Computed values

half-Heusler HfPdSn (F$\bar{4}$3m, no. 216) | r²SCAN | Pugh ratio (K/G) 2.09 | longitudinal sound velocity 4.57 km s⁻¹ | S-wave velocity V$_S$ 2.47 km s⁻¹ | Debye velocity 2.76 km s⁻¹ | Debye characteristic temperature 297 K | amorphous limit of the lattice thermal conductivity 0.69 W/m·K
PdAg$_2$ (C2/m, no. 12) | r²SCAN (remark: metallic, and in good metals electrons carry most of the heat) | electronic thermal conductivity κ$_e$ at 300 K estimated using the Wiedemann-Franz law 360 W/m·K | Pugh ratio (K/G) 3.21 | longitudinal sound velocity 4.07 km s⁻¹ | S-wave velocity V$_S$ 1.91 km s⁻¹ | Debye velocity 2.15 km s⁻¹ | Debye characteristic temperature 252 K | amorphous limit of the lattice thermal conductivity 0.68 W/m·K